Computed values

Q: What does HSE06 give for C on Si's site near the interface of SiO2 on the polar faces of 4H-SiC (0.8 Å into the 4H-SiC from interface 1, the Si face, (0001), of 4H-SiC against SiO2, at a site bonded to 3 C + 1 O) (remark: one site in one model; a metastable level; this method missed its lab check)?
A: The trap energy ET − EV for the 0/-1 transition, with EV of 4H-SiC is 3.01 eV, the depth of the 0/-1 charge transition level below the conduction band edge of 4H-SiC is 0.13 eV, the Fermi level above the amorphous SiO₂ VBM at which charge states 0 and -1 have equal formation energy is 5.18 eV and the Ec − E(0/-1), amorphous SiO₂ is 2.29 eV.